DFT results

Formula	Theory	Remark	Nearest surface Co distance from adsorbate N [Å]	Nearest surface Co distance from adsorbate Si [Å]	Length of the longest C-N bond within the adsorbed species [Å]	Adsorbate C–C bond length [Å]	C–Si bond distance in the adsorbate [Å]
Co(0001) with adsorbed SiC(CH3)(NCH3)2	rev-vdW-DF2	some starts fell apart, so it may be short-lived	1.97	2.20	1.47	1.51	2.10